When As2Mg2Zn [P3m1] is calculated with r²SCAN+rVV10, the enthalpy of formation is -0.60 eV per atom.
We ran r²SCAN+rVV10 on cubic BaO3Sn and found that its enthalpy of formation is -2.56 eV per atom.